Q: What does LAK on r2SCAN geometries give for an O atom (bonded to 1 Ga and 3 Zn; 2.79 Å from the defect) at an O vacancy holding one H (charge +1; as H on metal; the missing O was bonded to 2 Ga and 1 Zn; nearest metals Ga at 1.8 Å, Ga at 2.0 Å, Zn at 2.7 Å, Zn at 2.9 Å and Zn at 3.2 Å) in amorphous phase of InGaZnO4 (3 K/ps quench) (remark: such values missed their lab check; a learned potential made the glass)?
A: The oxygen-17 quadrupolar coupling C_Q is 2.41 MHz.

Q: What does r2SCAN with semicore states give for an O atom (bonded to 2 In and 1 Ga at 1.81 to 2.28 Å) in amorphous oxide with a metal composition of In:Ga:Zn = 3:2:1 (defect-free, quenched sample 2) (remark: such values missed their lab check; a learned potential made the glass)?
A: The oxygen-17 quadrupolar coupling C_Q is 5.07 MHz.

Q: What does LAK on r2SCAN geometries give for an O atom (bonded to 2 In and 1 Ga; to 3 In and 1 Ga without the defect; 2.82 Å from the defect) at an O vacancy holding one H (charge +1; as H on metal; the missing O was bonded to 1 In and 2 Ga; nearest metals Ga at 1.8 Å, Ga at 2.2 Å, In at 2.3 Å, In at 3.2 Å and Ga at 3.2 Å) in amorphous In-Ga oxide (In:Ga = 3:1) (remark: such values missed their lab check; a learned potential made the glass)?
A: The oxygen-17 quadrupolar coupling C_Q is -3.25 MHz.

Q: What does DFT-r2SCAN give for an O atom (bonded to 2 Ga and 1 Zn at 1.82 to 1.92 Å) in amorphous In-Ga-Zn oxide (In:Ga:Zn = 2:1:2) (defect-free, quenched sample 1) (remark: such values missed their lab check; a learned potential made the glass)?
A: The oxygen-17 quadrupolar coupling C_Q is 5.41 MHz and the EFG tensor asymmetry is 0.28.

Task: estimate the HSE06 on r2SCAN geometries result for an O atom (bonded to 4 In; 2.78 Å from the defect) at an O vacancy holding one H (charge +1; as H on metal; the missing O was bonded to 1 In and 3 Zn; nearest metals Zn at 1.6 Å, Zn at 2.3 Å, In at 2.3 Å, Zn at 2.9 Å and Zn at 3.6 Å) in amorphous In-Zn-O with In:Zn = 1:2 (remark: such values missed their lab check; a learned potential made the glass; includes a lasting rearrangement of the glass).
Answer: oxygen-17 quadrupolar coupling C_Q 2.59 MHz

Q: What does HSE06 on r2SCAN geometries give for an O atom (bonded to 3 In and 1 Zn; 3.21 Å from the defect) at an O vacancy (charge 0; the missing O was bonded to 3 In and 1 Zn; nearest metals In at 1.8 Å, Zn at 1.8 Å, In at 2.5 Å, In at 3.1 Å and Zn at 3.6 Å) in amorphous oxide with a metal composition of In:Ga:Zn = 4:2:3 (remark: such values missed their lab check; a learned potential made the glass)?
A: The oxygen-17 quadrupolar coupling C_Q is -2.98 MHz.

Q: What does HSE06 on r2SCAN geometries give for an O atom (bonded to 2 Ga and 1 Zn at 1.83 to 1.96 Å) (the lower in coupling of 2 such) in amorphous oxide with a metal composition of In:Ga:Zn = 1:3:2 (defect-free, quenched sample 7) (remark: such values missed their lab check; a learned potential made the glass)?
A: The oxygen-17 quadrupolar coupling C_Q is 4.65 MHz.

Q: What does HSE06 on r2SCAN geometries give for an O atom (bonded to 1 In, 1 Ga and 1 Zn; 3.87 Å from the defect) at an O vacancy holding one H (charge -1; as H on metal; the missing O was bonded to 3 Ga; nearest metals Ga at 1.4 Å, Zn at 2.0 Å, Ga at 2.3 Å, Zn at 3.0 Å and Ga at 3.2 Å) in amorphous oxide with a metal composition of In:Ga:Zn = 1:2:1 (remark: such values missed their lab check; a learned potential made the glass; metals trap two of the electrons, and in HSE06 such forms are almost never as stable as charge +1)?
A: The oxygen-17 quadrupolar coupling C_Q is 6.23 MHz.

Q: What does DFT-r2SCAN give for an O atom (bonded to 2 In and 1 Ga; 3.95 Å from the defect) at an O vacancy holding two H (charge +2; as one H on metal and a hydroxyl; the missing O was bonded to 3 In and 1 Ga; nearest metals Ga at 1.7 Å, In at 2.3 Å, In at 2.6 Å, In at 2.9 Å and In at 3.3 Å) in amorphous In-Ga-Zn oxide (In:Ga:Zn = 3:1:1) (remark: such values missed their lab check; a learned potential made the glass)?
A: The oxygen-17 quadrupolar coupling C_Q is 5.20 MHz and the EFG tensor asymmetry is 0.55.

Q: What does r2SCAN with semicore states give for an O atom (bonded to 3 Ga at 1.92 to 1.94 Å) in amorphous form of Ga2O3 (defect-free, quenched sample 1) (remark: such values missed their lab check; a learned potential made the glass)?
A: The oxygen-17 quadrupolar coupling C_Q is 5.89 MHz.

Task: estimate the DFT-r2SCAN result for an O atom (bonded to 4 Zn; 3.02 Å from the defect) at an O vacancy (charge 0; the missing O was bonded to 1 In and 4 Zn; nearest metals Zn at 1.7 Å, Zn at 1.7 Å, In at 2.3 Å, Zn at 2.3 Å and Zn at 2.4 Å) in amorphous In-Zn-O with In:Zn = 1:5 (remark: such values missed their lab check; a learned potential made the glass; it may ionize in a larger cell).
Answer: oxygen-17 quadrupolar coupling C_Q 3.17 MHz and EFG tensor asymmetry 0.46

Task: estimate the LAK on r2SCAN geometries result for an O atom (bonded to 3 In and 1 Ga; 3.32 Å from the defect) at an O vacancy holding one H (charge -1; as H on metal; the missing O was bonded to 2 In and 1 Ga; nearest metals In at 1.4 Å, In at 1.9 Å, Ga at 2.2 Å, In at 3.4 Å and In at 3.4 Å) in amorphous In-Ga oxide (In:Ga = 2:1) (remark: such values missed their lab check; a learned potential made the glass; metals trap two of the electrons, and in HSE06 such forms are almost never as stable as charge +1).
Answer: oxygen-17 quadrupolar coupling C_Q -2.81 MHz

Q: What does LAK on r2SCAN geometries give for an O atom (bonded to 2 In and 1 Ga; 2.46 Å from the defect) at interstitial H (charge -1; as a hydroxyl; nearest metals Zn at 2.4 Å, Zn at 2.5 Å, In at 2.6 Å, In at 2.8 Å and In at 3.0 Å) in amorphous oxide with a metal composition of In:Ga:Zn = 2:1:1 (remark: such values missed their lab check; a learned potential made the glass; metals trap two of the electrons, and in HSE06 such forms are almost never as stable as charge +1)?
A: The oxygen-17 quadrupolar coupling C_Q is 4.12 MHz.

Task: estimate the DFT-r2SCAN result for an O atom (bonded to 1 In and 3 Zn; 2.66 Å from the defect) at an O vacancy (charge 0; the missing O was bonded to 4 Zn; nearest metals Zn at 1.5 Å, Zn at 1.8 Å, Zn at 1.9 Å, Zn at 2.8 Å and Zn at 3.3 Å) in amorphous In-Ga-Zn oxide (In:Ga:Zn = 1:1:4) (remark: such values missed their lab check; a learned potential made the glass).
Answer: oxygen-17 quadrupolar coupling C_Q 1.69 MHz and EFG tensor asymmetry 0.28

Q: What does LAK on r2SCAN geometries give for an O atom (bonded to 1 Ga and 3 Zn; 3.67 Å from the defect) at an O vacancy (charge 0; the missing O was bonded to 1 Ga and 3 Zn; nearest metals Zn at 2.1 Å, Zn at 2.1 Å, Zn at 2.5 Å, Ga at 2.6 Å and Ga at 3.1 Å) in amorphous In-Ga-Zn oxide (In:Ga:Zn = 1:3:6) (remark: such values missed their lab check; a learned potential made the glass)?
A: The oxygen-17 quadrupolar coupling C_Q is 2.67 MHz.

Q: What does LAK on r2SCAN geometries give for an O atom (bonded to 1 In and 3 Zn; to 3 Zn without the defect; 3.71 Å from the defect) at interstitial H (charge -1; as a hydroxyl; nearest metals Zn at 2.4 Å, In at 2.5 Å, Zn at 2.6 Å, In at 2.6 Å and Zn at 2.8 Å) in amorphous In-Zn-O with In:Zn = 1:3 (remark: such values missed their lab check; a learned potential made the glass; metals trap two of the electrons, and in HSE06 such forms are almost never as stable as charge +1; includes a lasting rearrangement of the glass)?
A: The oxygen-17 quadrupolar coupling C_Q is 1.29 MHz.